Cu3In2Ga3P2S6 (P-4m2) was studied in a photovoltaic cell's simulation (drift-diffusion, with HSE06's gap and AMSET on r²SCAN's bands), where its optical-to-electrical conversion efficiency under 638 nm laser irradiation equals 42.8 %, its FF (laser, λ = 638 nm) equals 82 %, its short-circuit current density J_sc normalized to laser irradiance at 638 nm equals 498 mA/W and its open-circuit voltage (V_OC) at a laser wavelength of 638 nm equals 1.05 V.

tetragonal PbCa₂Te₃ (#129) was studied in a photovoltaic cell's simulation (drift-diffusion, with HSE06's gap and AMSET on r²SCAN's bands), where its optical-to-electrical conversion efficiency under 638 nm laser irradiation equals 20.1 %, its FF (laser, λ = 638 nm) equals 74 %, its short-circuit current density J_sc normalized to laser irradiance at 638 nm equals 514 mA/W and its open-circuit voltage (V_OC) at a laser wavelength of 638 nm equals 0.53 V.

Within a photovoltaic cell's simulation (drift-diffusion, with HSE06's gap and AMSET on r²SCAN's bands), cubic ordered AlSb₀.₂₅As₀.₇₅ (#215) (light: 638, lifetime: 1, gap: HSE06, bands: semilocal) is found to have an optical-to-electrical conversion efficiency under 638 nm laser irradiation of 23.1 %, an open-circuit voltage (V_OC) at a laser wavelength of 638 nm of 0.72 V, a short-circuit current density J_sc normalized to laser irradiance at 638 nm of 442 mA/W and a FF (laser, λ = 638 nm) of 72 %.

Cu10In4Ga5AlS20 (P1) was studied in a photovoltaic cell's simulation (drift-diffusion, with HSE06's gap and AMSET on r²SCAN's bands), where its optical-to-electrical conversion efficiency under 638 nm laser irradiation equals 55.0 %, its FF (laser, λ = 638 nm) equals 81 %, its short-circuit current density J_sc normalized to laser irradiance at 638 nm equals 500 mA/W and its open-circuit voltage (V_OC) at a laser wavelength of 638 nm equals 1.35 V.

orthorhombic CuK₂P (#63) (light: 638, lifetime: 1, gap: HSE06, bands: semilocal, shift: -0.2) was studied in a photovoltaic cell's simulation (drift-diffusion from r²SCAN and HSE06, with an input set by hand) (remark: with an input set by hand), where its optical-to-electrical conversion efficiency under 638 nm laser irradiation equals 15.6 %, its open-circuit voltage (V_OC) at a laser wavelength of 638 nm equals 1.15 V, its short-circuit current density J_sc normalized to laser irradiance at 638 nm equals 256 mA/W and its FF (laser, λ = 638 nm) equals 53 %.

CdSiAsP (I212121) (light: 638, lifetime: 1, gap: HSE06, bands: semilocal) was studied in a photovoltaic cell's simulation (drift-diffusion, with HSE06's gap and AMSET on r²SCAN's bands), where its optical-to-electrical conversion efficiency under 638 nm laser irradiation equals 20.9 %, its open-circuit voltage (V_OC) at a laser wavelength of 638 nm equals 1.29 V, its short-circuit current density J_sc normalized to laser irradiance at 638 nm equals 242 mA/W and its FF (laser, λ = 638 nm) equals 67 %.

Within a photovoltaic cell's simulation (drift-diffusion, with HSE06's gap and AMSET on r²SCAN's bands), triclinic Zn₃CdSi₄As₈ (#1) is found to have an optical-to-electrical conversion efficiency under 638 nm laser irradiation of 41.4 %, a FF (laser, λ = 638 nm) of 79 %, a short-circuit current density J_sc normalized to laser irradiance at 638 nm of 461 mA/W and an open-circuit voltage (V_OC) at a laser wavelength of 638 nm of 1.14 V.